Simulation summary

magnesium cadmium zinc telluride (Mg2CdZnTe4) [Pm], V_Te^0 defect (next to 1 Cd, 1 Mg and 2 Zn), 32-atom cell, chemical potentials of the pure elements / MACE-MPA-0+D3(BJ) (machine-learned potential) / energy of formation 3.12 eV
aluminum gallium oxide (Al3GaO6) [Cm], V_O^0 defect (site 2 of 6), 30-atom cell, chemical potentials of the pure elements / MACE-MPA-0 (machine-learned potential) / energy of formation 6.55 eV
InGaZnO4 (IGZO) [R3m], V_O^0 defect (next to 1 Ga), biaxially strained by +0.8% in the (0001) plane (ordered-cell indices), supercell of 28 atoms, chemical potentials of the pure elements / PBE / energy of formation 4.09 eV
In2PAs [Pmm2], neutral As vacancy (site 3 of 3), 24-atom cell, from the pure elements / SevenNet-l3i5 (machine-learned potential) / energy of formation 2.23 eV
NaAuF4 [I4/mcm], neutral Au vacancy, 24-atom cell, from the pure elements / LDA (remark: doubtful: it includes the strain energy of another functional's geometry) / energy of formation 5.12 eV
Ge1 Pt4 Si3 [Pm], V_Pt^0 defect (site 1 of 4), 32-atom cell, chemical potentials of the pure elements / PBE (remark: doubtful: it includes the strain energy of another functional's geometry) / energy of formation 1.46 eV
OsSi (osmium monosilicide) [R3], V_Si^0 defect (4-fold site), (111) biaxial strain ε = +1%, 32-atom cell, Si-rich limit / revTPSS (remark: doubtful: it includes the strain energy of another functional's geometry) / energy of formation 3.29 eV
BaAl4 intermetallic [I4/mmm], V_Al^0 defect (4-fold site), (001) biaxial strain ε = +1.5%, 25-atom cell, Al-rich limit / LDA / energy of formation 1.26 eV
Mo1 S2 Se2 Ta1 [P-6m2], V_S^0 defect, 24-atom cell, chemical potentials of the pure elements / PBE+D3(BJ) / energy of formation 3.18 eV
VZr [Pm-3m], neutral Zr vacancy, 32-atom cell, Zr-rich / PET-OMat-S (machine-learned potential) / energy of formation 2.63 eV
wurtzite indium nitride [P63mc], In_i^0 defect, 36-atom host supercell, In-rich regime / PET-OMat-S (machine-learned potential) / energy of formation 5.20 eV
barium platinum phosphide (BaPtP) [P213], V_Ba^0 defect, 24-atom cell, chemical potentials of the pure elements / PET-OMAD-S (machine-learned potential) / energy of formation 2.81 eV
Ge3 Pt8 Si5 [Pm], V_Ge^0 defect (next to 1 Ge, 6 Pt and 1 Si), 32-atom cell, chemical potentials of the pure elements / MACE-MPA-0 (machine-learned potential) / energy of formation 0.74 eV
Pb3 S3 Se2 Sn2 [Cm], Sn_Se^0 defect (site 1 of 2), 30-atom cell, chemical potentials of the pure elements / r2SCAN (remark: doubtful: it includes the strain energy of another functional's geometry) / energy of formation 2.63 eV
C2 Ge1 Si2 Sn1 [P3m1], V_Si^0 defect (4-fold site), 24-atom cell, chemical potentials of the pure elements / PBEsol / energy of formation 1.04 eV
GeSi3O8 [Cmmm], neutral Si vacancy (site 1 of 2), 24-atom cell, from the pure elements / r2SCAN / energy of formation 14.99 eV
GaAl4PAs4 [R3m], neutral As vacancy (site 3 of 4), 40-atom cell, from the pure elements / PET-OMat-S (machine-learned potential) / energy of formation 3.61 eV
C14 Mg2Y [P63/mmc], Mg_Y^0 defect, 36-atom host supercell, Y-rich regime / PBEsol / energy of formation 0.26 eV
gallium aluminum arsenide (GaAl2As3) [P3m1], Al_i^0 defect, 36-atom cell, chemical potentials of the pure elements / PET-OMat-S (machine-learned potential) / energy of formation 2.61 eV
Ta5NbN3 [Cm], neutral Ta interstitial, 27-atom cell, from the pure elements / PBE / energy of formation 9.29 eV
Al2 As5 In4 Sb1 [Cm], In_Al^0 defect (next to 4 As), 36-atom cell, chemical potentials of the pure elements / PET-OMat-S+D3(BJ) (machine-learned potential) / energy of formation 0.42 eV
GaAlO3 [R-3], neutral O interstitial, 40-atom cell, from the pure elements / LDA (remark: doubtful: it includes the strain energy of another functional's geometry) / energy of formation 2.72 eV
C49-titanium disilicide, V_Ti^0 defect, 30-atom host supercell, Ti-rich regime / PBE (remark: doubtful: it includes the strain energy of another functional's geometry) / energy of formation 2.64 eV
Au3AgIn [P3m1], neutral Au vacancy (next to 2 Ag, 6 Au and 3 In), 30-atom cell, from the pure elements / r2SCAN / energy of formation 0.70 eV